DFT results

One Ne atom in hydrogenated amorphous silicon carbonitride (SiCN:H) with 21% H (modelled as Si46N32C26H28) (at one cell's bottleneck, in a ring of 11 Si, 5 C and 6 N atoms, centred 1.83 Å from the nearest atom of the undisturbed glass, closest contact Ne to H 1.97 Å) was studied in rev-vdW-DF2 on r2SCAN+rVV10 geometries (remark: not checked against measurements; the glass is a bond-switching model), where its activation energy for permeation, from the gas phase to the top of the easiest path through the glass equals 0.35 eV and its diffusion energy barrier ΔE_diff (top of the easiest pathway through the glass, with the lowest-energy site as zero) equals 0.45 eV.